With HISS, we obtain for a (11-20)-oriented surface of Ag3Al in No. 187 (7.2 Å thin film) a calculated energy band gap of 0.0 eV.
With HSE12, we obtain for MnNiV2O7 in C2 (remark: not the ground state) a calculated energy band gap of 2.3 eV.
Calculations on NbRhNi2 in No. 123 with DFT (PBEsol) yield a calculated energy band gap of 0.0 eV.
With DFT-LDA, we obtain for La3RhO7 in No. 63 a calculated energy band gap of 0.0 eV.
Calculations on a (10-10)-oriented slab of Fe2Ge (around 11 angstroms thick, outermost iron swapped out for cobalt) with HSE06 hybrid DFT yield a calculated energy band gap of 0.0 eV.
Calculations on Zr3TiTe8 in No. 166 with rVV10 yield a calculated energy band gap of 0.0 eV.
With DFT (PBEsol), we obtain for a (1 1 0)-oriented surface of MgRhPdZn in No. 216 (4.3 Å thin film) a calculated energy band gap of 0.0 eV.
With HSE06 hybrid DFT, we obtain for a (1 0 0)-oriented surface of Co3PtPd2 in No. 12 (21.9 Å thin film) a calculated energy band gap of 0.0 eV.
Calculations on a (1 0 1)-oriented surface of ZrV2Ga4 in No. 139 (12.0 Å thin film) with DFT (PBEsol) yield a calculated energy band gap of 0.0 eV.
Calculations on a (1 0 0)-oriented surface of Cu3InSe4 in No. 121 (11.2 Å thin film) with HSE06 hybrid DFT yield a calculated energy band gap of 0.0 eV.
Calculations on Sc3Pd2Ni in No. 164 with HSE06 hybrid DFT yield a calculated energy band gap of 0.0 eV.
Calculations on a (001) film of Ti4Nb2Mo (about 12 Å thick ({11-20} on the underlying hexagonal axes), with Ta for the outermost Nb) with HSE06 hybrid DFT yield a calculated energy band gap of 0.0 eV.
Calculations on PbZnSe2 in No. 186 with HSE06 hybrid DFT yield a calculated energy band gap of 1.2 eV.
With HSE06 hybrid DFT, we obtain for a (0 1 0)-oriented surface of W2NiB2 in No. 71 (6.8 Å thin film) a calculated energy band gap of 0.0 eV.
With HSE06 hybrid DFT, we obtain for PbTiAlSnO6 in No. 6 a calculated energy band gap of 0.0 eV.
With HSE12, we obtain for a (11-20)-oriented surface of Zr4CN3 in No. 164 (8.0 Å thin film) a calculated energy band gap of 0.0 eV.
With evGW0@PBEsol, we obtain for the (11-20) surface of LaTlSeTe in R3m (6.7 Å film) a calculated energy band gap of 2.9 eV.
With GLLB-SC, we obtain for a two-dimensional (2D) nanosheet of Mo2S3Te in No. 26 (2-layer stack) a calculated energy band gap of 0.7 eV.
With HSE06 hybrid DFT, we obtain for a (10-10)-oriented surface of Zr3RuRh2 in No. 164 (11.9 Å thin film) a calculated energy band gap of 0.0 eV.
With HSE06 hybrid DFT, we obtain for a (1 0 0)-oriented surface of Rh2AsBi in No. 14 (7.6 Å thin film) a calculated energy band gap of 0.0 eV.
With HSE06 hybrid DFT, we obtain for RbLiWO4 in No. 82 a calculated energy band gap of 6.4 eV.
With HSE06+D3(BJ), we obtain for a two-dimensional (2D) nanosheet of TaMoS4 in No. 51 (2-layer stack) a calculated energy band gap of 0.0 eV.
Calculations on a (1 1 0)-oriented surface of SrSc4Zn5 in No. 123 (7.2 Å thin film) with HSE06 hybrid DFT yield a calculated energy band gap of 0.0 eV.
Calculations on a (1 1 0)-oriented surface of Mg3IrAu2 in No. 123 (6.6 Å thin film) with r²SCAN+SOC yield a calculated energy band gap of 0.0 eV.
Calculations on SrAgAuSnS4 in No. 5 with r2SCAN meta-GGA (remark: doubtful: two programs disagree under PBEsol) yield a calculated energy band gap of 0.8 eV.
Calculations on a (10-10)-oriented surface of BaTaSe3 in No. 194 (18.4 Å thin film) with vdW-DF-cx yield a calculated energy band gap of 0.0 eV.
With HSE06 hybrid DFT, we obtain for the (10-11) surface of Co2ZnSn4 in R-3m (7.2 Å film) a calculated energy band gap of 0.0 eV.
With N12-SX, we obtain for the (11-20) surface of CaAg2S2 in P-3m1 (10.3 Å film) a calculated energy band gap of 1.9 eV.
With HSE06 hybrid DFT, we obtain for a (1 0 0)-oriented surface of CaRuSn in No. 129 (6.8 Å thin film) a calculated energy band gap of 0.0 eV.
With HSE06 hybrid DFT, we obtain for NiPd2Si4 in No. 12 a calculated energy band gap of 0.0 eV.
With HSE06 hybrid DFT, we obtain for Al2Nb2C3 in No. 12 a calculated energy band gap of 0.0 eV.
With r2SCAN meta-GGA, we obtain for a (1 1 0)-oriented surface of Pb7S5Se2 in No. 2 (8.2 Å thin film) a calculated energy band gap of 1.4 eV.